amorphous phase of In-Ga-Zn-O with 4:2:3 cation stoichiometry, O atom (neighbours Zn at 2.04 Å (which has 4 O), In at 2.16 Å (5 O), In at 2.25 Å (5 O), In at 2.27 Å (6 O); 2.88 Å from the defect) at an O vacancy (charge 0; the missing O was bonded to 2 In and 2 Ga; nearest metals Ga at 1.5 Å, Ga at 1.9 Å, In at 2.4 Å, In at 2.5 Å and Zn at 3.5 Å), smeared by 1 eV, energy axis anchored to the peak position measured for ZnO; LAK with a full core hole on r²SCAN geometries (remark: such values missed their lab check; a learned potential made the glass; it may ionize in a larger cell); onset of the O K-edge absorption (where the cross-section reaches 0.25 Mb): 531.50 eV; centroid of the O K-edge absorption (over 528 to 548 eV): 537.99 eV; peak energy of the O K-edge absorption (1st of 2 peaks): 533.0 eV; peak energy of the O K-edge absorption (2nd of 2 peaks): 536.7 eV
a-InGaO (In:Ga = 3:1), O atom (of a hydroxyl; neighbours Ga at 1.91 Å (which has 5 O), Ga at 1.95 Å (5 O); H at 0.978 Å; 0.98 Å from the defect) at interstitial H (charge +1; as a hydroxyl; nearest metals Ga at 2.4 Å, In at 2.5 Å, Ga at 2.5 Å, In at 2.6 Å and In at 3.3 Å), smeared by 1 eV, energy axis anchored to the peak position measured for ZnO; r²SCAN with half a core hole (remark: such values missed their lab check; a learned potential made the glass); onset of the O K-edge absorption (where the cross-section reaches 0.25 Mb): 534.48 eV; centroid of the O K-edge absorption (over 528 to 548 eV): 540.79 eV; peak energy of the O K-edge absorption (1st of 4 peaks): 536.8 eV; peak energy of the O K-edge absorption (2nd of 4 peaks): 539.7 eV; peak energy of the O K-edge absorption (3rd of 4 peaks): 543.7 eV; peak energy of the O K-edge absorption (4th of 4 peaks): 546.9 eV
amorphous In-Ga-Zn oxide (In:Ga:Zn = 2:1:1), O atom (neighbours Ga at 1.82 Å (which has 4 O), In at 2.23 Å (6 O), In at 2.24 Å (5 O), Zn at 2.44 Å (5 O)), defect-free, quenched sample 2, 1 eV broadening, energy scale calibrated to ZnO's measured peak; r²SCAN with half a core hole (remark: such values missed their lab check; a learned potential made the glass); onset of the O K-edge absorption (where the cross-section reaches 0.25 Mb): 531.61 eV; centroid of the O K-edge absorption (over 528 to 548 eV): 538.34 eV; peak energy of the O K-edge absorption (1st of 2 peaks): 534.5 eV; peak energy of the O K-edge absorption (2nd of 2 peaks): 539.7 eV
InGaZnO4 (amorphous, quench rate = 3 K/ps), O atom (neighbours Ga at 1.84 Å (which has 4 O), Zn at 1.99 Å (4 O), Zn at 2.05 Å (4 O), Zn at 2.10 Å (4 O)), melt-quench model no. 3, without defects, 1 eV smearing, energy calibration from the experimental ZnO peak position; r²SCAN with a full core hole (remark: such values missed their lab check; a learned potential made the glass); onset of the O K-edge absorption (where the cross-section reaches 0.25 Mb): 532.76 eV; centroid of the O K-edge absorption (over 528 to 548 eV): 538.54 eV; peak energy of the O K-edge absorption (1st of 3 peaks): 534.9 eV; peak energy of the O K-edge absorption (2nd of 3 peaks): 536.9 eV; peak energy of the O K-edge absorption (3rd of 3 peaks): 542.7 eV
amorphous In-Ga-Zn oxide (In:Ga:Zn = 2:1:2), O atom (neighbours Zn at 1.95 Å (which has 4 O), In at 2.08 Å (5 O), Ga at 2.15 Å (5 O), Zn at 2.18 Å (5 O)), defect-free, quenched sample 2, 1 eV broadening, energy scale calibrated to ZnO's measured peak; r²SCAN with half a core hole (remark: such values missed their lab check; a learned potential made the glass); onset of the O K-edge absorption (where the cross-section reaches 0.25 Mb): 531.11 eV; centroid of the O K-edge absorption (over 528 to 548 eV): 538.77 eV; peak energy of the O K-edge absorption (1st of 4 peaks): 534.1 eV; peak energy of the O K-edge absorption (2nd of 4 peaks): 537.0 eV; peak energy of the O K-edge absorption (3rd of 4 peaks): 540.4 eV; peak energy of the O K-edge absorption (4th of 4 peaks): 544.4 eV
amorphous phase of In-Ga-Zn-O with 3:1:1 cation stoichiometry, O atom (neighbours Ga at 1.95 Å (which has 4 O), In at 2.15 Å (5 O), In at 2.18 Å (5 O), In at 2.25 Å (6 O)), melt-quench model no. 4, without defects, 1 eV smearing, energy calibration from the experimental ZnO peak position; r²SCAN with half a core hole (remark: such values missed their lab check; a learned potential made the glass); onset of the O K-edge absorption (where the cross-section reaches 0.25 Mb): 532.04 eV; centroid of the O K-edge absorption (over 528 to 548 eV): 538.77 eV; peak energy of the O K-edge absorption (1st of 3 peaks): 533.6 eV; peak energy of the O K-edge absorption (2nd of 3 peaks): 538.2 eV; peak energy of the O K-edge absorption (3rd of 3 peaks): 540.3 eV
amorphous phase of In-Ga-Zn-O with 3:1:2 cation stoichiometry, O atom (of a hydroxyl; neighbours Zn at 1.94 Å (which has 4 O), Zn at 2.11 Å (4 O), In at 2.30 Å (6 O); H at 0.975 Å; 0.98 Å from the defect) at interstitial H (charge +1; as a hydroxyl; nearest metals Zn at 2.3 Å, Zn at 2.5 Å, Zn at 2.5 Å, In at 2.6 Å and In at 2.7 Å), smeared by 1 eV, energy axis anchored to the peak position measured for ZnO; r²SCAN with a full core hole (remark: such values missed their lab check; a learned potential made the glass); onset of the O K-edge absorption (where the cross-section reaches 0.25 Mb): 533.86 eV; centroid of the O K-edge absorption (over 528 to 548 eV): 539.23 eV; peak energy of the O K-edge absorption (1st of 3 peaks): 535.9 eV; peak energy of the O K-edge absorption (2nd of 3 peaks): 537.2 eV; peak energy of the O K-edge absorption (3rd of 3 peaks): 539.3 eV
amorphous phase of In-Ga-Zn-O with 4:1:1 cation stoichiometry, O atom (neighbours In at 2.10 Å (which has 6 O), In at 2.11 Å (5 O), Zn at 2.14 Å (4 O), In at 2.18 Å (4 O); 2.7 Å from the defect) at an O vacancy (charge 0; the missing O was bonded to 3 In and 1 Zn; nearest metals Zn at 1.9 Å, In at 2.0 Å, In at 2.1 Å, In at 2.3 Å and In at 3.7 Å), smeared by 1 eV, energy axis anchored to the peak position measured for ZnO; r²SCAN with half a core hole (remark: such values missed their lab check; a learned potential made the glass; it may ionize in a larger cell); onset of the O K-edge absorption (where the cross-section reaches 0.25 Mb): 530.38 eV; centroid of the O K-edge absorption (over 528 to 548 eV): 538.18 eV; peak energy of the O K-edge absorption (1st of 4 peaks): 533.4 eV; peak energy of the O K-edge absorption (2nd of 4 peaks): 537.8 eV; peak energy of the O K-edge absorption (3rd of 4 peaks): 540.0 eV; peak energy of the O K-edge absorption (4th of 4 peaks): 543.0 eV
a-InZnO (In:Zn = 1:1), O atom (neighbours In at 2.09 Å (which has 5 O), In at 2.19 Å (6 O), In at 2.28 Å (6 O), In at 2.34 Å (5 O); 2.37 Å from the defect) at an O vacancy (charge +2; the missing O was bonded to 3 In and 1 Zn; nearest metals Zn at 2.1 Å, In at 2.2 Å, In at 2.5 Å, In at 2.7 Å and Zn at 3.4 Å), smeared by 1 eV, energy axis anchored to the peak position measured for ZnO; r²SCAN with a full core hole (remark: such values missed their lab check; a learned potential made the glass); onset of the O K-edge absorption (where the cross-section reaches 0.25 Mb): 531.23 eV; centroid of the O K-edge absorption (over 528 to 548 eV): 538.16 eV; peak energy of the O K-edge absorption (1st of 3 peaks): 533.5 eV; peak energy of the O K-edge absorption (2nd of 3 peaks): 537.8 eV; peak energy of the O K-edge absorption (3rd of 3 peaks): 545.0 eV
amorphous phase of In-Ga-Zn-O with 1:3:6 cation stoichiometry, random O atom, defect-free; r²SCAN with a full core hole (remark: such values missed their lab check; a learned potential made the glass); onset of the O K-edge absorption (where the cross-section reaches 0.25 Mb, with 1 eV broadening, calibrated to ZnO's measured peak, mean over the 5 sites where it's bonded to 1 Ga and 3 Zn): 532.56 eV; onset of the O K-edge absorption (where the cross-section reaches 0.25 Mb, with 1 eV broadening, calibrated to ZnO's measured peak, mean over the 6 sites where it's bonded to 1 In, 1 Ga and 2 Zn): 532.13 eV; onset of the O K-edge absorption (where the cross-section reaches 0.25 Mb, with 1 eV broadening, calibrated to ZnO's measured peak, mean over the 3 sites where it's bonded to 1 In and 3 Zn): 532.01 eV; centroid of the O K-edge absorption (over 528 to 548 eV, with 1 eV broadening, calibrated to ZnO's measured peak, mean over 32 sites): 538.60 eV; centroid of the O K-edge absorption (over 528 to 548 eV, with 1 eV broadening, calibrated to ZnO's measured peak, lowest of 32 sites): 538.15 eV; centroid of the O K-edge absorption (over 528 to 548 eV, with 1 eV broadening, calibrated to ZnO's measured peak, highest of 32 sites): 538.87 eV
glassy Ga2O3, O atom (neighbours Ga at 1.84 Å (which has 5 O), Ga at 1.86 Å (4 O), Ga at 1.97 Å (6 O)), melt-quench model no. 3, without defects, 1 eV smearing, energy calibration from the experimental ZnO peak position; r²SCAN with a full core hole (remark: such values missed their lab check; a learned potential made the glass); onset of the O K-edge absorption (where the cross-section reaches 0.25 Mb): 532.63 eV; centroid of the O K-edge absorption (over 528 to 548 eV): 539.09 eV; peak energy of the O K-edge absorption (1st of 2 peaks): 534.8 eV; peak energy of the O K-edge absorption (2nd of 2 peaks): 540.0 eV
amorphous phase of In-Ga-Zn-O with 1:1:4 cation stoichiometry, O atom (neighbours Zn at 1.94 Å (which has 4 O), Zn at 1.96 Å (4 O), Zn at 1.97 Å (4 O), Zn at 2.05 Å (5 O)), melt-quench model no. 4, without defects, 1 eV smearing, energy calibration from the experimental ZnO peak position; r²SCAN with half a core hole (remark: such values missed their lab check; a learned potential made the glass); onset of the O K-edge absorption (where the cross-section reaches 0.25 Mb): 531.87 eV; centroid of the O K-edge absorption (over 528 to 548 eV): 539.01 eV; peak energy of the O K-edge absorption (1st of 3 peaks): 535.3 eV; peak energy of the O K-edge absorption (2nd of 3 peaks): 539.1 eV; peak energy of the O K-edge absorption (3rd of 3 peaks): 545.7 eV
glassy In2O3, O atom (neighbours In at 2.04 Å (which has 4 O), In at 2.09 Å (5 O), In at 2.14 Å (4 O)), melt-quench model no. 3, without defects, 1 eV smearing, energy calibration from the experimental ZnO peak position; LAK with a full core hole on r²SCAN geometries (remark: such values missed their lab check; a learned potential made the glass); onset of the O K-edge absorption (where the cross-section reaches 0.25 Mb): 531.06 eV; centroid of the O K-edge absorption (over 528 to 548 eV): 537.89 eV; peak energy of the O K-edge absorption (1st of 3 peaks): 532.5 eV; peak energy of the O K-edge absorption (2nd of 3 peaks): 536.3 eV; peak energy of the O K-edge absorption (3rd of 3 peaks): 544.8 eV
amorphous phase of In-Ga-Zn-O with 5:1:3 cation stoichiometry, O atom (neighbours Ga at 1.82 Å (which has 4 O), In at 2.08 Å (5 O), In at 2.18 Å (6 O)), melt-quench model no. 3, without defects, 1 eV smearing, energy calibration from the experimental ZnO peak position; LAK with a full core hole on r²SCAN geometries (remark: such values missed their lab check; a learned potential made the glass); onset of the O K-edge absorption (where the cross-section reaches 0.25 Mb): 531.59 eV; centroid of the O K-edge absorption (over 528 to 548 eV): 538.68 eV; peak energy of the O K-edge absorption (1st of 4 peaks): 533.6 eV; peak energy of the O K-edge absorption (2nd of 4 peaks): 537.1 eV; peak energy of the O K-edge absorption (3rd of 4 peaks): 541.6 eV; peak energy of the O K-edge absorption (4th of 4 peaks): 544.3 eV
a-InGaO (In:Ga = 1:1), O atom (neighbours In at 2.05 Å (which has 5 O), In at 2.09 Å (6 O), In at 2.09 Å (6 O)), defect-free cell from quench 2, reconstructed into a lower-energy geometry, 1 eV spectral smearing, energy scale anchored to the experimental peak of ZnO; LAK with a full core hole on r²SCAN geometries (remark: such values missed their lab check; a learned potential made the glass); onset of the O K-edge absorption (where the cross-section reaches 0.25 Mb): 531.23 eV; centroid of the O K-edge absorption (over 528 to 548 eV): 538.24 eV; peak energy of the O K-edge absorption (1st of 3 peaks): 533.2 eV; peak energy of the O K-edge absorption (2nd of 3 peaks): 537.1 eV; peak energy of the O K-edge absorption (3rd of 3 peaks): 539.9 eV
amorphous phase of In-Ga-Zn-O with 5:1:6 cation stoichiometry, O atom (neighbours Zn at 1.97 Å (which has 4 O), Zn at 1.97 Å (4 O), In at 2.08 Å (5 O), Zn at 2.19 Å (5 O)), melt-quench model no. 2, without defects, 1 eV smearing, energy calibration from the experimental ZnO peak position; r²SCAN with half a core hole (remark: such values missed their lab check; a learned potential made the glass); onset of the O K-edge absorption (where the cross-section reaches 0.25 Mb): 531.40 eV; centroid of the O K-edge absorption (over 528 to 548 eV): 538.76 eV; peak energy of the O K-edge absorption (1st of 5 peaks): 533.0 eV; peak energy of the O K-edge absorption (2nd of 5 peaks): 534.8 eV; peak energy of the O K-edge absorption (3rd of 5 peaks): 538.3 eV; peak energy of the O K-edge absorption (4th of 5 peaks): 541.7 eV